DFT results

- fluorinated m-HfO2(-111) at a coverage of 18.3 F atoms nm⁻², surface Hf atom (bonded to 3 O and 4 F, and to O of the adsorbate; 2.2 Å below the adsorbate-free surface's top heavy atom) beside intact adsorbed O3, surface coverage 0.76 nm⁻²: r2SCAN ΔSCF on r2SCAN+rVV10 geometries (remark: its lab check passed, but had no case like this; the surface is metastable, as it has a lower form; less sure for a transition metal in a compound) core-level Hf 4f7/2 binding-energy shift (relative to the substrate's own line) 1.07 eV, initial-state part of the Hf 4f7/2 shift (relative to the substrate's own line) 0.81 eV, final-state (screening) part of the Hf 4f7/2 shift (relative to the substrate's own line) 0.26 eV